Within DFT (PBE), trigonal InGaAlN3 [P3m1] (under biaxial strain of -1.5% in the (11-20) plane) is found to have a static εr of 39.9.